Calculations on an α-In2Se3-type monolayer of In2S3 (at -1% biaxial strain, uniform polarization reversal at fixed lattice) with r2SCAN+rVV10 (remark: not checked against measurements) yield a switching barrier of 17.81 meV per 5-atom cell.